Crystal, Symmetry, Case, Functional, Remark, Result
NiPt4Co, #123, -, PBEsol+SOC, -, "density of states within about 0.2 eV of the Fermi level 1.294 states/eV per atom; largest spin moment on one atom 1.899 μB; largest orbital moment on one atom, in size 0.057 μB"
Al4Ga3ZnSr2, #115, -, DFT-PBEsol, -, density of states within about 0.2 eV of the Fermi level 0.198 states/eV per atom
V2CO, #160, -, DFT (r2SCAN), -, "density of states within about 0.2 eV of the Fermi level 0.628 states/eV per atom; mean Fermi velocity 3.255 10⁵ m/s; Drude plasma energy (mean over directions) 4.723 eV; Drude plasma energy (in the basal plane) 5.205 eV; Drude plasma energy (along c) 3.571 eV; resistivity times mean free path, ρλ (mean over directions) 8.130 10⁻¹⁶ Ω m²"
SrAuSn, P4/nmm, on the lattice of SrRhSn, DFT (LDA), "doubtful: the average over energy may be far from the value at the Fermi level itself, and can even change the other way", density of states within about 0.2 eV of the Fermi level 0.635 states/eV per atom
ZnCo4Sc, #216, "under uniaxial strain of +4.5% in the [111] direction, other dimensions fixed", r2SCAN+rVV10, -, "density of states within about 0.2 eV of the Fermi level 0.910 states/eV per atom; spin polarisation near the Fermi level -48.43 %; largest spin moment on one atom 1.798 μB; energy relative to the unstrained cell 16.63 meV/atom; uniaxial stress, positive in tension 8.974 GPa"
SnTlSe3, #162, -, r2SCAN+D3(BJ), -, density of states within about 0.2 eV of the Fermi level 0.080 states/eV per atom
Au2ScMgSi2, #187, -, DFT (LDA), -, density of states within about 0.2 eV of the Fermi level 0.331 states/eV per atom
Ir7Al, Fm-3m, -, optB86b-vdW, -, density of states within about 0.2 eV of the Fermi level 0.790 states/eV per atom; shear modulus (Hill average) 196.6 GPa; Young's modulus (Hill average) 492.8 GPa; elastic constant C11 524.8 GPa; elastic constant C12 236.6 GPa; elastic constant C44 242.1 GPa